Calculated properties

Formula  Space group  Theory  Theoretical band gap with spin-orbit coupling [eV]
Rb2U2ZrSe6  C2/m, #12  r2SCAN+rVV10  0.00
Ca6IrAg5  Cmmm, #65  r²SCAN  0.00
Cu2AuAl  I-4m2, #119  r²SCAN  0.00
La2Mg3Pt2Al  Cm  r²SCAN  0.00